{"compound": "AuAg", "space_group": "R-3m", "system": "(11-20) surface, 4.4 Å film", "method": "GGA-PBE", "average nearest-neighbour interatomic distance [Å]": 2.873, "z_max − z_min of the slab's atomic positions [Å]": 2.866, "shortest interatomic contact [Å]": 2.846}
{"compound": "Ga6TeSe3S2", "space_group": "Cm", "system": "sheet, 2 layers", "method": "PBE+D3(BJ)", "remark": "doubtful", "E_vac − E_CBM [eV]": 4.32}
{"compound": "InAlPSb", "space_group": "P3m1", "system": "(11-20) surface plane, 6.5 Å film", "method": "GGA-PBE", "average nearest-neighbour interatomic distance [Å]": 2.483, "z_max − z_min of the slab's atomic positions [Å]": 4.946, "shortest interatomic contact [Å]": 2.319}
{"compound": "cubic ZrC", "method": "r²SCAN", "ΔH_f [eV/atom]": -1.07, "experimental value": "formation enthalpy -188 kJ/mol (298 K)"}
{"compound": "potassium yttrium cadmium nitride (KYCdN2)", "space_group": "P-4m2", "method": "r²SCAN", "mean atomic volume [Å3/atom]": 22.4}
{"compound": "intermetallic ReRu", "space_group": "R-3m", "system": "(10-10) surface plane, 6.3 Å film", "method": "GGA-PBEsol", "average nearest-neighbour interatomic distance [Å]": 2.581, "z_max − z_min of the slab's atomic positions [Å]": 5.178, "shortest interatomic contact [Å]": 2.556}
{"compound": "N-melilite (Y2Si3N4O3)", "system": "(100) surface plane, 7.6 Å film", "method": "MACE-MPA-0 (machine-learned potential)", "surface energy per unit area [J m-2]": 2.18}
{"compound": "beta-Si3N4", "system": "C on the N site (site 1 of 2), 6.25% C", "method": "GGA-PBE", "total magnetization of the cell [μ_B]": 1, "maximum spin magnetic moment on a single atom [μ_B]": 0.229}
{"compound": "AuCuSn2", "space_group": "Pnnm", "system": "(010) surface, 7.2 Å film", "method": "LDA", "average nearest-neighbour interatomic distance [Å]": 2.617, "z_max − z_min of the slab's atomic positions [Å]": 5.446, "shortest interatomic contact [Å]": 2.590}
{"compound": "Zr3N4", "space_group": "I41/amd", "system": "neutral Zr vacancy (4-fold site), 28-atom cell", "method": "GGA-PBEsol", "remark": "doubtful: the moment doesn't fit the electron count, so bands are partly filled on this k-mesh", "total magnetization of the cell [μ_B]": 2.862, "maximum spin magnetic moment on a single atom [μ_B]": 0.490}
{"compound": "CdPb", "space_group": "P-6m2", "system": "(11-20) surface, 8.5 Å film", "method": "WC", "remark": "doubtful: it includes the strain energy of another functional's geometry", "surface energy per unit area [J m-2]": 0.43}
{"compound": "hafnium zirconium oxide (Hf3ZrO8)", "space_group": "I-42m", "method": "r²SCAN", "mean atomic volume [Å3/atom]": 11.1}